Ni6Ga2C (space group Fm-3m)
functional: r²SCAN
enthalpy of formation: -0.23 eV/atom

NaAsSe2 (space group Cc)
functional: a fit to the RPA's screening (on r²SCAN's bands)
screening parameter μ: 1.14 Å⁻¹